Calculated properties

Compound & Space group & Case & Functional & Remark & Result \\
\hline
SiI2 adsorbed on Si-terminated NbSi2(10-12) precovered with 15.6 Si per nm² & - & 1.53 nm² cell & rev-vdW-DF2 & the surface itself rearranges; the layer rearranges into a lower form than its reference; an adsorbed state may be short-lived; the layer has a lower arrangement that the search missed; the layer is metastable & Bader charge on the adsorbate (net) -0.27 e; adsorption-induced work function shift Δφ 0.07 eV; highest unscaled harmonic adsorbate frequency ω$_{max}$ 338 1/cm \\
amorphous In-Ga oxide (In:Ga = 2:1) & - & O atom (neighbours Ga at 1.83 Å (which has 4 O), In at 2.14 Å (7 O), In at 2.33 Å (5 O); H at 2.24 Å; 2.24 Å from the defect) at an O vacancy holding one H (charge -1; as H on metal; the missing O was bonded to 2 In and 1 Ga; nearest metals Ga at 1.6 Å, In at 1.9 Å, In at 2.4 Å, In at 3.1 Å and Ga at 3.1 Å) & LAK ΔSCF on r2SCAN geometries & not checked against measurements; a learned potential made the glass; metals trap two of the electrons, and in HSE06 such forms are almost never as stable as charge +1; without the cell's charged background, about 0.2 eV higher per unit of positive charge & ΔBE(O 1s) relative to the O mean in the defect-free film -0.19 eV \\
atom of oxygen bound to the silicon-terminated (111) face of CoSi$_2$ already covered with 9.9 nitrogen atoms per square nanometer & - & 1.12 nm² cell & rev-vdW-DF2 & the surface itself rearranges; an adsorbed state may be short-lived; may include a further rebuilding of the surface & nearest surface Si distance from adsorbate O 1.65 Å; nearest surface Co distance from adsorbate O 2.07 Å \\
MoCl$_5$(ads) → MoCl$_4$(ads) + Cl(ads) on tetragonal MoSi$_2$(112) (Si termination, Cl precoverage 4.8 nm⁻²) & - & 1.24 nm² cell & optB88-vdW//rev-vdW-DF2 & the same calculation in rev-vdW-DF2 missed its lab check on clean surfaces' barriers; the surface itself rearranges; the layer rearranges into a higher form than its reference, and a lower one may exist & apparent activation energy relative to the gas-phase reactant -0.82 eV; transition-state destabilization relative to the clean surface, both energies referenced to the gas (positive = less stable) 2.62 eV \\
GaAs (F-43m) with Ca on 1.56% of the Ga sites (3.4×10²⁰ cm⁻³) & - & periodic array of neutral dopants, at the undoped r2SCAN lattice, no spin-orbit coupling & TASK on r2SCAN geometries & not checked against measurements & VBM shift upon doping, with host-core alignment 0.046 eV; retained spectral weight at the valence band maximum (VBM) 90 %; percentage contribution of calcium to the valence band maximum (VBM) 1.9 %; conduction-band shift ΔE$_c$ relative to the undoped crystal, aligned at the host cores 0.023 eV; conduction-band-edge spectral weight after doping 95 %; Ca character of the CBM 0.0 % \\
rhombohedral yttrium oxide fluoride & R$\bar{3}$m & Si interstitial (Si$_{i}$) & DD-RSH-CAM & this charge state isn't settled & nearest-neighbour Si–O distance, charge state -4 1.74 Å \\
α-cristobalite SiO2(101) with 4.9 single silanols per nm² & - & band of the O-H stretch of weakly hydrogen-bonded OH bonded to Si (the lower in wavenumber of 2 such; one mode per cell) at the reacting site before the step O-H* + RuCp2 → O-Ru(C5H5)* + CpH, 1.6 nm² cell & PBEsol & such values missed their lab check in r2SCAN+rVV10 & harmonic frequency ω 3493 1/cm \\
Si-O bond breaking by HF(aq) in SiO$_2$ modeled as a SiF$_3$-OSiH$_3$ cluster & - & 1 further explicit water, etchant at 1 mol/L, associative path & ωB97M-V/SMD//B3LYP-D4 & this method missed its lab check; a structure keeps a stray imaginary mode & INT2 (adduct) electronic energy relative to infinitely separated reactants -29.9 kJ/mol \\
amorphous In-Zn oxide (In:Zn = 1:2) & - & O atom (bonded to 1 In and 3 Zn; 3.23 Å from the defect) at an O vacancy (charge 0; the missing O was bonded to 3 In and 2 Zn; nearest metals Zn at 1.6 Å, In at 1.9 Å, In at 2.4 Å, Zn at 2.4 Å and In at 2.7 Å) & HSE06 on r2SCAN geometries & such values missed their lab check; a learned potential made the glass; includes a lasting rearrangement of the glass & ¹⁷O quadrupole coupling C_Q (eQV_zz/h) 1.98 MHz \\
OsAl & Pm-3m & Ta on Al's site & optB86b-vdW on r2SCAN geometries & not checked against measurements & Ta impurity formation energy, referenced to bulk Ta and bulk Al -0.63 eV \\
a shorted capacitor of wurtzite Al0.67Sc0.33N (0001) between Pt(111) electrodes & - & 8 cation planes thick, ordered alloy with zigzag chains of the rarer cation, fcc Pt strained to fit the film, abrupt single-domain model, polarized from bottom to top, with one N vacancy in the layer of cation plane 4 from the bottom, one per 55 Å², neutral cell & spin-polarized r2SCAN+rVV10 on geometries relaxed without spin & not checked against measurements & vacancy formation energy E$_f$ (N$_2$ reference at 0 K, no correction) 4.09 eV \\
Cl diffusion along the Σ11 (113)[1-10] symmetric tilt grain boundary in bcc Mo & - & - & RPBE & the same calculation in r2SCAN missed its lab check & E(substitutional Cl) − E(most stable Cl state there) 0.37 eV; ΔE of the Cl interstitial or interstitialcy vs. the most stable Cl configuration there 0.00 eV \\
amorphous In2O3 & - & In atom (bonded to 5 O; 3.72 Å from the defect) at interstitial H (charge -1; as a hydroxyl; nearest metals In at 2.6 Å, In at 2.7 Å, In at 2.7 Å, In at 2.8 Å and In at 2.9 Å) & r²SCAN & such values missed their lab check, which had only other elements; a learned potential made the glass; it may ionize in a larger cell; metals trap two of the electrons, and in HSE06 such forms are almost never as stable as charge +1; includes a lasting rearrangement of the glass & ¹¹⁵In C_Q -225 MHz; electric field gradient asymmetry parameter 0.81 \\
Ru(0001), with a quarter layer of O in hcp hollows (2×2) & - & band of the symmetric C-H stretch of CH3 bonded to N (6 modes per cell) at the reacting site after the step Hf(NMe2)4 → Hf(NMe2)3* + NMe2*, 1.0 nm² cell & r2SCAN+rVV10 & not checked against measurements; the product may have lower forms & out-of-plane IR intensity per cell 120 km/mol \\
perovskite BaTiO3 with 1 Ca for Ba and 1 Hf for Ti in 8 formula units & - & one quasi-random cell, stress-free, space group R3m & r2SCAN+rVV10 & not checked against measurements & effective number of neighbours coordinating calcium 9.1; maximum Ca displacement from the ideal position 0.38 Å; average Ti–ligand bond length 1.943 Å; shortest Ti–ligand distance 1.855 Å; effective number of neighbours coordinating titanium 5.1; maximum Ti displacement from the ideal position 0.21 Å \\
metallic silver & Fm$\bar{3}$m & Cl at a vacancy trap site, Cl next to 12 Ag, including the vacancy's formation, Cl taken from Cl2 gas & r2SCAN+rVV10 on rescaled r2SCAN geometries & not checked against measurements & energy of solution ΔE$_{sol}$ (ZPE not included) -0.15 eV; solution energy E$_{sol}$ with r²SCAN ZPE -0.14 eV \\
ZrO$_2$:Lu (Pca2₁, 6.25% cation-site substitution, 1.56% of O sites vacant for charge balance) & - & (111) film at -2% biaxial strain, one quasi-random Zr30Lu2O63 cell, uniform polarization reversal with oxygen crossing the cation planes, through Pbcm & HSE06 on r2SCAN+rVV10 geometries & - & computed electronic band gap (at the transition state) 4.52 eV \\
fluorinated α-Al2O3(0001), with 10.2 F per nm² & - & ligand transfer F* + AlCl(CH3)2 → CH3* + AlFCl(CH3), which hands CH3 to a top Al atom (originally bonded to 2 O and 2 F; already with 1 CH3 in place of as many F), 1.37 nm² cell & r2SCAN+rVV10 & the saddle may be that of another motion; the starting surface has a lower form & ZPE correction to the activation energy from the adsorbed state 0.02 eV; change in zero-point energy from the separated reactants to the transition state 0.07 eV \\
Al(CH$_3$)$_2$Cl_ad on the IrAl(110) facet terminated by both Al and Ir in the presence of 3.9 preadsorbed aluminum atoms per nm² & - & 1.02 nm² cell & rev-vdW-DF2 & it may split as it lands & Bader charge on the adsorbate (net) -0.32 e; adsorption-induced work function shift Δφ 0.38 eV; highest unscaled harmonic adsorbate frequency ω$_{max}$ 3011 1/cm \\
MoF$_6$ precursor or reactant on an unpassivated monoclinic HfO$_2$(001) surface & - & coverage 0.95 per nm², reacted: split into MoF4 (on Hf and O) and 2 × F (on Hf), 2 Mo-F bonds opened & ωB97M-V//r2SCAN+rVV10 & not checked against measurements; the surface is metastable, as it has a lower form; other products may be lower & E$_{ads}$ for reactive adsorption from the gas phase (negative if exothermic) -5.86 eV \\
near-interfacial V_O in an amorphous ZrO$_2$/Al$_2$O$_3$ bilayer, both layers amorphous & - & 0.1 Å into the amorphous Al2O3 from interface 1, at a site bonded to 2 Al + 1 Zr & TASK & one site in one model; the same calculation in HSE06 missed its lab check & ε(0/-1) − E$_{VBM}$, a-ZrO$_2$ 4.33 eV \\
amorphous indium gallium zinc oxide with an atomic ratio of In:Ga:Zn = 1:4:1 & - & O atom (bonded to 3 Ga; 2.85 Å from the defect) (the lower in coupling of 2 such) at an O vacancy holding one H (charge +1; as H on metal; the missing O was bonded to 3 Ga; nearest metals Ga at 1.7 Å, Ga at 1.9 Å, Ga at 2.4 Å, Ga at 3.6 Å and Ga at 3.8 Å) & r²SCAN & such values missed their lab check; a learned potential made the glass & ¹⁷O quadrupole coupling C_Q (eQV_zz/h) 3.68 MHz; electric field gradient asymmetry parameter 0.18 \\
thermal ALD of WSi2 on Si-terminated tetragonal WSi2(112) from W(CO)6, then SiH2I2 & - & doses: 10 Pa for 2 s then 100 Pa for 10 s, with 5 s purges & a mean-field microkinetic model on r2SCAN+rVV10//rev-vdW-DF2 (worse than guessing on published processes) & this model missed its lab check; growth from the precursor alone may be false; the model has no sink for the precursor's carbon, so any that stays limits growth; saturation is unsure, as dense layers rebuild the surface; unlimited, CVD-like growth from an endless supply of gas, off the film's composition, with solid C favoured; not yet steady & net growth per cycle (GPC) of Si at 400 °C 1.0 atoms/nm²; net growth per cycle (GPC) of W at 400 °C 13 atoms/nm² \\
ordered Mg$_{0.25}$Zn$_{0.75}$Se & P$\bar{4}$3m & Au interstitial (Au$_{i}$), an ordered alloy & DD-RSH-CAM & - & nearest-neighbour Au–Se distance, charge state +1 2.38 Å; nearest-neighbour Au–Se distance, charge state 0 2.74 Å; nearest-neighbour Au–Zn distance, charge state -1 2.70 Å \\
an O vacancy with added Cl near the interface of SiO2 on Si(001) (model 2) & - & 0.8 Å into the Si from interface 1 & HISS & one site in one model; the passivant doesn't stay bonded at the defect; not checked against measurements & dissociation energy to release a free Cl atom with the Fermi level at the CBM of Si (positive if bound) 2.10 eV \\
amorphous indium gallium zinc oxide with an atomic ratio of In:Ga:Zn = 5:1:3 & - & Zn atom (bonded to 4 O; 3.21 Å from the defect) at an O vacancy holding one H (charge -1; as H on metal; the missing O was bonded to 2 In, 1 Ga and 1 Zn; nearest metals Ga at 1.8 Å, In at 2.1 Å, In at 2.2 Å, Zn at 2.2 Å and In at 3.5 Å) & r²SCAN & not checked against measurements; a learned potential made the glass; it may ionize in a larger cell; metals trap two of the electrons, and in HSE06 such forms are almost never as stable as charge +1; without the cell's charged background, about 0.2 eV higher per unit of positive charge; with the core hole its sign may differ & initial-state Zn 1s core-level binding energy shift relative to the Zn average in the defect-free film -0.07 eV; initial-state ΔBE(Zn 1s) vs. the same atom without the defect 0.03 eV \\
interstitial Nb in a-SiN:H with 20 at.% H & - & charge +1, Fermi level at mid-gap, mean over cells' lowest sites & r2SCAN+rVV10 on r2SCAN geometries & not checked against measurements; the glass is a bond-switching model & solution energy with bulk niobium as the reference state 1.08 eV; E$_{sol}$ (ref. free Nb atom) -5.68 eV \\
cubic lanthanum sesquioxide & Ia$\bar{3}$ & Pb incorporated on the La sublattice (Pb$_{La}$), on the 8a site with 6 O neighbours at a mean 2.45 Å & G₀W₀@r2SCAN + r2SCAN relaxation energies & spin-orbit coupling matters here, and is left out; r2SCAN misplaces the host's 4f levels; a charge may not be stable; the host's gap may be too narrow; not converged with the cell's size; not checked against measurements & (2-/-) charge transition level above the VBM 4.91 eV; (3-/2-) charge transition level above the VBM 4.85 eV \\
the reaction Rh(EtCp)(chd)* → Rh(cyclo[C(CHCH3)CHCHCHCH])(chd)* + H* on Rh(100) & - & chd: 1,3-cyclohexadiene & harmonic transition-state theory on rev-vdW-DF2 & this method missed its lab check on barriers; a bond is so stretched that an adsorbate may be little more than its pieces; an adsorbate's ring lies on the surface, and has nearly left its metal & log10 of the reverse reaction rate per site in s⁻¹ at unit coverages and 300 °C -16.7 \\
Al(CH$_3$)(OH)$_2$ + H$_2$O → Al(OH)$_3$ + CH$_4$ (gas-phase protonolysis) & - & - & PBE0-D3(BJ)//ωB97X-D3(BJ) & the same calculation in ωB97M-V missed its lab check on activation energies & 298 K activation enthalpy for the singlet channel measured from the separated-reactant asymptote -11.7 kJ/mol \\
SiF$_2$(CH$_3$)$_2$* dissociation into SiF$_2$CH$_3$* and CH$_3$* on Pt(111) & - & - & RPBE//rev-vdW-DF2 & the reactant is unbound in this method, so this means little & forward activation barrier from the adsorbed reactant 1.66 eV \\
Zn-Se bond breaking by HBr(aq) in ZnSe modeled as a Zn(OH)(H$_2$O)$_2$-SeH cluster & - & 3 further explicit waters, etchant at 1 mol/L, its parts already together, a path on which the metal first binds the new group & ωB97M-V/C-PCM//B3LYP-D4 & this method missed its lab check; the change with temperature is unreliable; the metal has fewer neighbors than in many solids, so may react far more easily than its film; the metal may hold too few waters; ωB97M-V's barriers on metals are below measured ones & log10 of the Eyring rate constant per bond (s⁻¹) at 80 °C and 1 M preassociated etchant 6.1 \\